1. borophosphosilicate glass with three B and two P to 14 Si (modelled as Si28B6P4O75), one CH4 molecule: transition-state theory on PBE0-D3(BJ) on r²SCAN+rVV10 geometries (remark: not checked against measurements; the glass is a bond-switching model; uncertain by an order of magnitude or more; a real film may be far more permeable; in some cells counted from a lower form of the glass, or the gas only turns or shifts at the saddle) median log10 gas permeability over 5 cells (mol·m⁻¹·s⁻¹·Pa⁻¹, dilute limit, 25 °C) -39.2, median log10 gas permeability over 5 cells (mol·m⁻¹·s⁻¹·Pa⁻¹, dilute limit, 200 °C) -30.3, median log10 gas permeability over 5 cells (mol·m⁻¹·s⁻¹·Pa⁻¹, dilute limit, 400 °C) -25.7, median log10 gas permeability over 5 cells (mol·m⁻¹·s⁻¹·Pa⁻¹, dilute limit, 900 °C) -20.9
2. amorphous SiOCN containing 11 atomic percent hydrogen (modeled as Si40O40N18C10H14), one Ar atom, one cell's bottleneck, ring composition 9 Si, 2 C, 4 N, 3 O, center 1.92 Å from the nearest unperturbed host atom, shortest guest–host distance 2.41 Å (Ar–H): transition-state theory on r²SCAN+rVV10 (remark: not checked against measurements; the glass is a bond-switching model; may hold only below about 10^5 Pa; uncertain by an order of magnitude or more; a real film may be far more permeable) base-10 logarithm of the gas permeability of that cell in mol/(m·s·Pa) at 25 °C in the dilute limit -34.8
3. hydrogenated amorphous silicon nitride (SiN:H) with 20% H (modelled as Si44N62H26), one Ne atom, at one cell's bottleneck, in a ring of 6 Si and 6 N atoms, centred 1.18 Å from the nearest atom of the undisturbed glass, closest contact Ne to H 1.85 Å: transition-state theory on r²SCAN+rVV10 (remark: not checked against measurements; the glass is a bond-switching model; uncertain by an order of magnitude or more; a real film may be far more permeable) base-10 logarithm of the gas permeability of that cell in mol/(m·s·Pa) at 25 °C in the dilute limit -45.7, base-10 logarithm of the gas permeability of that cell in mol/(m·s·Pa) at 200 °C in the dilute limit -33.9, base-10 logarithm of the gas permeability of that cell in mol/(m·s·Pa) at 400 °C in the dilute limit -27.9
4. vitreous Al2SiO5, one H2O molecule, at the migration bottleneck of one glass model, inside a ring with 6 Al, 3 Si and 9 O members, centred 1.45 Å from the nearest atom before gas insertion, tightest contact 1.65 Å from guest H to host O: transition-state theory on r²SCAN+rVV10 (remark: not checked against measurements; a learned potential made the glass; bonds of the glass change; may hold only below about 10^-7 Pa; for the intact gas, which may also react with the glass; one of the path's saddles is unconfirmed, so the barrier may be too low; a lower path may be missing; uncertain by an order of magnitude or more; a real film may be far more permeable) base-10 logarithm of the gas permeability of that cell in mol/(m·s·Pa) at 25 °C in the dilute limit -31.2
5. vitreous TiO2, one H2 molecule, bottleneck geometry for a single cell: centre to nearest atom of the empty glass 1.67 Å, ring composition 5 Ti and 5 O, shortest guest–glass separation H···O 2.03 Å: transition-state theory on r²SCAN+rVV10 (remark: not checked against measurements; a learned potential made the glass; for the intact gas, which may also react with the glass; uncertain by an order of magnitude or more; a real film may be far more permeable) base-10 logarithm of the gas permeability of that cell in mol/(m·s·Pa) at 25 °C in the dilute limit -36.3, base-10 logarithm of the gas permeability of that cell in mol/(m·s·Pa) at 200 °C in the dilute limit -27.9, base-10 logarithm of the gas permeability of that cell in mol/(m·s·Pa) at 400 °C in the dilute limit -23.6
6. sp²-bonded amorphous phase of BN, one Kr atom, at the bottleneck found in one amorphous cell, encircled by 6 B and 6 N atoms, centered 1.77 Å from the closest unperturbed network atom, Kr and B making the closest contact at 2.45 Å: transition-state theory on r²SCAN+rVV10 (remark: not checked against measurements; the glass is a bond-switching model; uncertain by an order of magnitude or more; a real film may be far more permeable) base-10 logarithm of the gas permeability of that cell in mol/(m·s·Pa) at 25 °C in the dilute limit -115.3, base-10 logarithm of the gas permeability of that cell in mol/(m·s·Pa) at 200 °C in the dilute limit -78.1, base-10 logarithm of the gas permeability of that cell in mol/(m·s·Pa) at 400 °C in the dilute limit -59.2
7. porous organosilicate glass (SiCOH) with two methyl groups to three Si (modelled as Si27C18O45H54), one N2 molecule, at one cell's bottleneck, centred 2.7 Å from the nearest atom of the undisturbed glass, closest contact N to H 2.87 Å: transition-state theory on r²SCAN+rVV10 (remark: not checked against measurements; the glass is a bond-switching model; may be far too high, as there is hardly a barrier; the top is approximate, as no saddle converged; uncertain by an order of magnitude or more; a real film may be far more permeable) base-10 logarithm of the gas permeability of that cell in mol/(m·s·Pa) at 25 °C in the dilute limit -11.1, base-10 logarithm of the gas permeability of that cell in mol/(m·s·Pa) at 200 °C in the dilute limit -11.8, base-10 logarithm of the gas permeability of that cell in mol/(m·s·Pa) at 400 °C in the dilute limit -12.1
8. densified vitreous SiO2, one triplet O2 molecule, permeation bottleneck of one glass cell, within a ring comprising 10 silicon and 10 oxygen atoms, nearest atom of the undisturbed matrix 1.96 Å from the centre, shortest contact 2.38 Å, O to O: transition-state theory on r²SCAN+rVV10 (remark: not checked against measurements; the glass is a bond-switching model; the search can miss sites where the gas takes an electron or reacts; uncertain by an order of magnitude or more; a real film may be far more permeable) base-10 logarithm of the gas permeability of that cell in mol/(m·s·Pa) at 25 °C in the dilute limit -32.2, base-10 logarithm of the gas permeability of that cell in mol/(m·s·Pa) at 200 °C in the dilute limit -26.0, base-10 logarithm of the gas permeability of that cell in mol/(m·s·Pa) at 400 °C in the dilute limit -22.8, base-10 logarithm of the gas permeability of that cell in mol/(m·s·Pa) at 900 °C in the dilute limit -19.4
9. amorphous Si4O5N2, one H2O molecule, at one cell's bottleneck, in a ring of 8 Si, 4 N and 4 O atoms, centred 1.59 Å from the nearest atom of the undisturbed glass, closest contact H to O 1.38 Å: transition-state theory on r²SCAN+rVV10 (remark: not checked against measurements; a learned potential made the glass; for the intact gas, which may also react with the glass; uncertain by an order of magnitude or more; a real film may be far more permeable) base-10 logarithm of the gas permeability of that cell in mol/(m·s·Pa) at 200 °C in the dilute limit -27.0, base-10 logarithm of the gas permeability of that cell in mol/(m·s·Pa) at 400 °C in the dilute limit -23.9, base-10 logarithm of the gas permeability of that cell in mol/(m·s·Pa) at 900 °C in the dilute limit -20.7
10. amorphous SiCN:H with a hydrogen content of 39 at.% (simulation cell Si36N22C28H54), one CH4 molecule: transition-state theory on r²SCAN on r²SCAN+rVV10 geometries (remark: not checked against measurements; the glass is a bond-switching model; uncertain by an order of magnitude or more; a real film may be far more permeable; in some cells one of the path's saddles is unconfirmed, so the barrier may be too low) median log10 gas permeability over 5 cells (mol·m⁻¹·s⁻¹·Pa⁻¹, dilute limit, 25 °C) -33.3, median log10 gas permeability over 5 cells (mol·m⁻¹·s⁻¹·Pa⁻¹, dilute limit, 200 °C) -26.6, median log10 gas permeability over 5 cells (mol·m⁻¹·s⁻¹·Pa⁻¹, dilute limit, 400 °C) -23.2
11. non-crystalline silicon oxycarbide containing 9 atom % C but no H (simulation cell Si42C10O64), one Cl2 molecule, bottleneck geometry for a single cell: centre to nearest atom of the empty glass 2.43 Å, ring composition 9 Si and 9 O, shortest guest–glass separation Cl···O 2.63 Å: transition-state theory on r²SCAN+rVV10 (remark: not checked against measurements; the glass is a bond-switching model; for the intact gas, which may also react with the glass; uncertain by an order of magnitude or more; a real film may be far more permeable) base-10 logarithm of the gas permeability of that cell in mol/(m·s·Pa) at 200 °C in the dilute limit -23.6, base-10 logarithm of the gas permeability of that cell in mol/(m·s·Pa) at 400 °C in the dilute limit -21.4, base-10 logarithm of the gas permeability of that cell in mol/(m·s·Pa) at 900 °C in the dilute limit -18.9
12. vitreous Al2O3, one H2O molecule, at the bottleneck of one simulation cell, centered 1.7 Å from the nearest atom of the unperturbed glass, shortest guest–host contact H···O 1.87 Å: transition-state theory on r²SCAN+rVV10 (remark: not checked against measurements; a learned potential made the glass; for the intact gas, which may also react with the glass; the gas reacts beyond the saddle; a lower path may be missing; uncertain by an order of magnitude or more; a real film may be far more permeable) base-10 logarithm of the gas permeability of that cell in mol/(m·s·Pa) at 200 °C in the dilute limit -38.6, base-10 logarithm of the gas permeability of that cell in mol/(m·s·Pa) at 400 °C in the dilute limit -32.0
13. Si30C10O55H30 supercell representing OSG (SiCOH) with 1 terminal methyl per 3 Si, one Kr atom: transition-state theory on rev-vdW-DF2 on r²SCAN+rVV10 geometries (remark: not checked against measurements; the glass is a bond-switching model; uncertain by an order of magnitude or more; a real film may be far more permeable) median log10 gas permeability over 5 cells (mol·m⁻¹·s⁻¹·Pa⁻¹, dilute limit, 25 °C) -26.4, median log10 gas permeability over 5 cells (mol·m⁻¹·s⁻¹·Pa⁻¹, dilute limit, 200 °C) -21.8, median log10 gas permeability over 5 cells (mol·m⁻¹·s⁻¹·Pa⁻¹, dilute limit, 400 °C) -19.4
14. amorphous SiO2 with one OH group per six Si atoms (Si36O75H6 model), one He atom, at the bottleneck of one simulation cell, centered 2.49 Å from the nearest atom of the unperturbed glass, shortest guest–host contact He···O 2.55 Å: transition-state theory on r²SCAN+rVV10 (remark: not checked against measurements; the glass is a bond-switching model; uncertain by an order of magnitude or more; a real film may be far more permeable) base-10 logarithm of the gas permeability of that cell in mol/(m·s·Pa) at 25 °C in the dilute limit -14.1, base-10 logarithm of the gas permeability of that cell in mol/(m·s·Pa) at 200 °C in the dilute limit -13.7, base-10 logarithm of the gas permeability of that cell in mol/(m·s·Pa) at 400 °C in the dilute limit -13.4
15. amorphous SiBCN containing 8 atomic percent hydrogen (modeled as Si28B24N54C8H10), one He atom: transition-state theory on r²SCAN+rVV10 (remark: not checked against measurements; the glass is a bond-switching model; uncertain by an order of magnitude or more; a real film may be far more permeable) median log10 gas permeability over 5 cells (mol·m⁻¹·s⁻¹·Pa⁻¹, dilute limit, 25 °C) -18.0, median log10 gas permeability over 5 cells (mol·m⁻¹·s⁻¹·Pa⁻¹, dilute limit, 200 °C) -16.2, median log10 gas permeability over 5 cells (mol·m⁻¹·s⁻¹·Pa⁻¹, dilute limit, 400 °C) -15.3
16. amorphous SiCN:H with a hydrogen content of 21 at.% (simulation cell Si46N32C26H28), one NH3 molecule, at the diffusion bottleneck of one model cell, within a ring of 9 silicon, 3 carbon and 6 nitrogen atoms, centred 1.9 Å from the nearest atom of the undistorted glass, with a closest contact of 1.66 Å between H and H: transition-state theory on r²SCAN+rVV10 (remark: not checked against measurements; the glass is a bond-switching model; for the intact gas, which may also react with the glass; uncertain by an order of magnitude or more; a real film may be far more permeable) base-10 logarithm of the gas permeability of that cell in mol/(m·s·Pa) at 200 °C in the dilute limit -30.1, base-10 logarithm of the gas permeability of that cell in mol/(m·s·Pa) at 400 °C in the dilute limit -25.8